When the BH2OC(CF3)(CHC(CF3)(O)) adsorbate on Rh(111) is calculated with r2SCAN+rVV10//rev-vdW-DF2 (remark: the same calculation in rev-vdW-DF2 missed its lab check; a bond is so stretched that an adsorbate may be little more than its pieces; some starts fell apart, so it may be short-lived; the slab's lower magnetic state isn't used), the adsorption energy (negative if bound) is -3.14 eV and the formation energy (against BH3(g), H2O(g), CH4(g), HF(g) and H2(g)) is 5.85 eV.
We ran r²SCAN on O_i at the bcc Mo Σ33 (-2 -13 5)/(-3 -3 2) asymmetric boundary (33.6°) (stability rank 86 (of 90 sites, from the most stable down) by ML interatomic potential, 0.72 solute atoms per nm² of area) (remark: not checked against measurements) and found that its segregation energy from its most stable site in bulk Mo (negative if bound) is -0.54 eV.
We ran r2SCAN+rVV10 with HSE06 band edges on N on S's site in 3R-MoS2 [R3m] (on the 3a site with 3 Mo neighbours at a mean 2.40 Å, with the pure elements as reservoirs) (remark: not checked against measurements) and found that its formation energy with Fermi level in mid gap is 1.54 eV and its most stable charge with Fermi level in mid gap is -1 e.
When orthorhombic Pca2₁ Hf0.5Zr0.5O2 ((101) film, 0% biaxial strain, Hf16Zr16O64 SQS cell, single domain, axis 1 = long axis, axis 3 ∥ P (fluorite reference)) is calculated with r2SCAN+rVV10 (remark: not checked against measurements), the piezoelectric constant d33,f of a clamped film (along its normal) is -3.71 pm/V.
We ran rev-vdW-DF2 on Al(CH3)2Cl2(a) → Al(CH3)2Cl(a) + Cl(a) on the Al-terminated (100) face of RuAl (remark: this method missed its lab check) and found that its activation barrier from the adsorbed reactant is 0.04 eV.
We ran LDA on r2SCAN+rVV10 geometries on a ferroelectric o-phase (Pca21) Hf0.5Zr0.5O2 (001) layer between two grounded Ti-terminated TiN (111) contacts (8 cation planes thick, ordered alloy, rock-salt TiN strained to fit the film, abrupt single-domain model, polarization counted from cubic fluorite, with 1/6 O removed for each outermost cation at its top interface, polarized toward the top interface) (remark: not checked against measurements; a band edge is near the Fermi level in r2SCAN+rVV10, so carriers may spill into the film; the reference film became distorted at an interface) and found that its shift of the top interface's electron barrier from the stoichiometric interface's is -0.16 eV.
We ran CCSD(T)//ωB97X-D3(BJ) on the gas-phase ion-pair process e⁻ + PO2(OH) → PO2⁺ + OH⁻ + e⁻ (remark: not checked against measurements) and found that its thermochemical threshold energy at 0 K is 13.45 eV.
When tetragonal (P42/nmc) ZrO2 with Ge on 6.25% of the cation sites (clamped to the polar phase's (111) plane at 0% biaxial strain, in its own lowest orientation, one quasi-random Zr30Ge2O64 cell) is calculated with PBEsol (remark: not checked against measurements), the mean optical permittivity is 5.51.
When gaseous SnH2(OH)2 (name: dihydridodihydroxotin) is calculated with ωB97M-V without VV10//ωB97X-D3(BJ), the dipole moment is 0.63 D.
When the reaction Si-O + NH3 → Si-NH2 + H-O of one molecule with one Si-O bond in amorphous SiO2 with one OH group per six Si atoms (Si36O75H6 model) (for cleavage of one 1.64 Å bond selected for a low transition-state energy, where the attacked Si has 4 O neighbors and the departing O has 2 Si neighbors, with an Si–O–Si angle of 120°) is calculated with r2SCAN+rVV10 (remark: not checked against measurements; the glass is a bond-switching model), the energy of the molecule beside the bond before it reacts (relative to the free gas and the empty glass) is -0.59 eV.
We ran HSE06 on Cl_S substitutional impurity in unsupported Janus monolayer WSSe with 2H structure (remark: such sites, shapes and spins missed their lab check) and found that its net spin moment (charge -1) is 0.0 μB, its distance from the Cl atom to its nearest neighbour, W (charge -1) is 2.54 Å and its Bader charge of the Cl atom (charge -1) is -0.57 e.
We ran PBEsol on HSE06 geometries on Al on Si's site next to interstitial O in 4H-SiC [P63mc] (4H polytype, charge 0, spin 1/2, on the quasi-cubic site of Si, about Cs symmetry, nucleus: Si with 4 C at 1.87 to 1.89 Å, 4.48 Å from the atom with the most spin, mean of 2 alike) (remark: the isotropic part lacks core polarization) and found that its isotropic ²⁹Si hyperfine coupling a is -12.1 MHz and its axial ²⁹Si hyperfine coupling b (A∥ = a + 2b) is -1.59 MHz.